DFT results

| formula | space group | case | functional | result |
|---|---|---|---|---|
| Ti3O3N2 | Cm | interstitial Ti, in equilibrium with the phases into which the crystal would decompose | r2SCAN with HSE06 band edges | energy of formation for net charge +4 with the electron chemical potential at the VBM -6.88 eV; energy of formation for net charge +2 with the electron chemical potential at the VBM -2.47 eV |
| RhK2O3 | P6_3/mcm | - | r2SCAN shifted to the HSE06 gap | static index of refraction (electronic only) 2.71; ε_inf 8.13; index of refraction at 589 nm 1.59; double refraction at long wavelengths 1.906; double refraction for 589 nm light 1.496; threshold energy for direct absorption of 1 per micrometer 1.66 eV |
| AuPd3Ca | Imma | - | r2SCAN | principal EFG component V_zz at the Au site -27.7 ×10²¹ V/m²; EFG asymmetry (Au) 0.24 |
| Pt3RhMg2Si4 | P-4m2 | - | r2SCAN | principal EFG component V_zz at the Rh site 2.12 ×10²¹ V/m² |